DFT results

HSE06-D3(BJ)//r²SCAN+rVV10 gives the etch step (*N)2SiF2 + Cl(g) → (*N)SiClF2 + *N• (Cl• breaking the Si-N back bond, from the Si side; once the site has reacted with 1 HF) on amorphous Si3N4 with 4.3 F and 4.3 NH per nm² (initial bond lengths at one Si site: Si–F 1.58 and 1.58 Å, Si–N 1.73 and 1.74 Å, cell area 1.16 nm²) (remark: not checked against measurements; one patch of a glass that a learned potential made; one site of one small amorphous model; the surface is metastable, as it has a lower form; without the halogen atom's spin-orbit coupling) a pre-reaction adsorption energy, negative for a bound state of -0.87 eV and a ΔE (separated reactants → product, best site) of -0.67 eV.
r²SCAN+rVV10//rev-vdW-DF2 predicts that MeCp-precovered Ru(0001) (1.9 ligands/nm²) with adsorbed CH₃OH (supercell area of 1.59 nm²) (remark: the same calculation in rev-vdW-DF2 missed its lab check on clean surfaces; the clean surface's cell may differ in width) has a change in adsorption energy relative to the clean surface (positive = weaker binding) of 0.20 eV.